Computed values

[HSE] monoclinic (P21/c) ZrO2 with Al on 3.12% of the cation sites and Cl on 1.56% of the anion sites, stress-free, one quasi-random Zr31AlO63Cl cell (remark: not checked against measurements): tr(ε_∞)/3 = 4.48
[r²SCAN] single interstitial Ag atom in a-Si₄O₅N₂, ground-state site in each structural model, averaged over models (remark: not checked against measurements; a learned potential made the glass; charge or spin leaves the guest in some cells): ε(+/0) − E_v = 2.25 eV, acceptor ionization energy (0/-) = 2.83 eV
[rev-vdW-DF2] CH3C(CH)C(CH)CH3 adsorbed on Al/Ru-terminated RuAl(110) (remark: this method missed its lab check): E_form using CH₄ gas and H₂ gas as references = 4.55 eV
[HISS] V_Si near the Si₂N₂O/Si(001) interface, 7.8 Å into the Si from interface 1, Si coordination 4 (remark: one site in one model; a nearby site is lower; a lower state of another sort isn't counted; the same calculation in HSE06 missed its lab check): +2/+1 trap level above the silicon valence band edge = 0.01 eV, +1/0 trap level above the silicon valence band edge = 0.37 eV, 0/-1 trap level above the silicon valence band edge = 0.92 eV, -1/-2 trap level above the silicon valence band edge = 1.35 eV